Crystal & System & Method & Remark & Transition level ε(+/-) measured down from the CBM [eV] \\
\hline
F on O's site in amorphous InGaZnO4 (cooled at 270 K/ps) & at an O site originally bonded to Ga at 1.88 Å, In at 2.18 Å, Ga at 2.22 Å, In at 2.30 Å & HISS & a learned potential made the glass; not checked against measurements; one site in one model; may include the glass's own relaxation; includes a lasting rearrangement of the glass & 0.38 \\